1. ordered Ni3As0.5P0.5 in Amm2, #38: DFT (r2SCAN) ⟨q_Bader⟩(Ni) 0.09 e, ⟨q_Bader⟩(As) -0.21 e, ⟨q_Bader⟩(P) -0.33 e